Computed values

formula, system, theory, remark, result
chlorine substituting for oxygen in amorphous indium gallium zinc oxide (In:Ga:Zn = 2:1:1), "charge +1, as a chloride ion, with Cl bonded to In at 2.46 Å, In at 2.49 Å", DFT-r2SCAN, a learned potential made the glass, "highest harmonic wavenumber of the defect's atoms, with the host held 355 cm-1; Bader charge of that Cl -0.66 e"
interstitial Cl in amorphous InGaZnO4 of low density (4.75 g/cm³), "charge -1, as a chloride ion, with Cl bonded to Zn at 2.25 Å", DFT-r2SCAN, a learned potential made the glass, "highest harmonic wavenumber of the defect's atoms, with the host held 262 cm-1; Bader charge of that Cl -0.67 e"
substitutional F on the O site in amorphous Ga-Zn-O (Ga:Zn = 1:1), "Q = +1, fluoride ion, CN = 2, r(Ga–F) = 1.90/1.93 Å", DFT-r2SCAN, a learned potential made the glass, "highest harmonic wavenumber of the defect's atoms, with the host held 453 cm-1; Bader charge of that F -0.78 e"
substitutional F on the O site in amorphous In-Zn-O (In:Zn = 1:2), "q=+1, fluoride F with d(F–Zn) = 2.03, 2.03 Å and d(F–In) = 2.12 Å", DFT-r2SCAN, a learned potential made the glass, "highest harmonic wavenumber of the defect's atoms, with the host held 424 cm-1; Bader charge of that F -0.78 e"
"F_i defect in amorphous In-Ga oxide, cation ratio In:Ga = 1:1", "q=-1, fluoride F with d(F–Ga) = 2.00, 2.13 Å and d(F–In) = 2.31 Å", DFT-r2SCAN, a learned potential made the glass, "highest harmonic wavenumber of the defect's atoms, with the host held 392 cm-1; Bader charge of that F -0.80 e"
F on O's site in amorphous Ga-Zn oxide (Ga:Zn = 2:1), "charge -1, as a fluoride ion, with two electrons trapped near it, with F bonded to Ga at 1.95 Å, Ga at 1.97 Å, Zn at 2.33 Å", DFT-r2SCAN, a learned potential made the glass, "highest harmonic wavenumber of the defect's atoms, with the host held 432 cm-1; Bader charge of that F -0.80 e"
interstitial H2O (molecular or as 2 OH) in a-In-Ga-Zn-O with In:Ga:Zn = 1:2:1, "charge 0, as two hydroxyls, with O bonded to Ga at 1.96 Å, Ga at 1.98 Å, and O bonded to In at 2.22 Å, In at 2.27 Å, In at 2.28 Å", DFT-r2SCAN, a learned potential made the glass, "highest harmonic wavenumber of the defect's atoms, with the host held 3656 cm-1; mean Bader charge of that O -1.30 e"
O interstitial in 1:3:6 (In:Ga:Zn) amorphous In-Ga-Zn oxide, "charge -2, as an oxide ion, with O bonded to Zn at 1.87 Å, Zn at 1.89 Å, Zn at 1.96 Å", DFT-r2SCAN, a learned potential made the glass, "highest harmonic wavenumber of the defect's atoms, with the host held 568 cm-1; Bader charge of that O -1.25 e"